{"formula": "orthorhombic Rh8Zn5B4(110)", "sg": "Cmmm", "case": "terminated by Zn over B and, on the other side, terminated by Rh over Zn", "xc": "DFT-r2SCAN", "averaged surface energy E_surf [J/m^2]": 1.87, "mean direction-averaged surface stress (tensile positive) [N/m]": 1.2}
{"formula": "tetragonal Rb2PdH4(101)", "sg": "P4_2/mnm", "case": "terminated by Rb over 2 H, from the bulk band edges", "xc": "DFT-r2SCAN", "valence band maximum below the vacuum level [eV]": 4.3}
{"formula": "orthorhombic LiH2AsO4(100)", "sg": "Pna2_1", "case": "terminated by H (out of LiH2) over O, O, As, 2 O, LiH2, LiH (out of LiH2) and O", "xc": "DFT-r2SCAN", "surface energy [J/m^2]": 0.4}
{"formula": "monoclinic ZrO2", "sg": "P21/c", "case": "Mg on Zr's site next to Nb on Zr's site", "xc": "DFT-HSE06", "remark": "the host may rearrange around Mg_Zr–Nb_Zr(+2); the host may rearrange around Mg_Zr–Nb_Zr(+1)", "charge-state transition level (2+/+) referenced to the VBM [eV]": 0.54, "charge-state transition level (2+/+) under the CBM [eV]": 4.67}
{"formula": "rock-salt CaO", "sg": "Fm-3m", "case": "F incorporated on the O sublattice", "xc": "DFT-HSE06", "remark": "further charges may be stable", "charge-state transition level (+/0) referenced to the VBM [eV]": 5.27, "charge-state transition level (+/0) under the CBM [eV]": 0.04}
{"formula": "monoclinic ZnInGeAs3", "sg": "Cm", "xc": "r2SCAN+rVV10 with HSE06 band edges", "p-type pinning level above the valence band edge [eV]": -0.27, "n-type Fermi-level limit below the conduction band edge [eV]": -0.26}
{"formula": "tetragonal YBiCu2O2S2(103)", "sg": "P4mm", "case": "terminated by CuS over O and, on the other side, terminated by O over Bi", "xc": "DFT-r2SCAN", "averaged surface energy E_surf [J/m^2]": 0.70, "mean direction-averaged surface stress (tensile positive) [N/m]": 0.8}
{"formula": "tetragonal Cu2CdO4", "sg": "I4_1/a", "case": "Cd and Cu on each other's sites, charge: 0", "xc": "DFT-r2SCAN", "defect formation energy E_form of a closely spaced antisite pair [eV]": 3.11}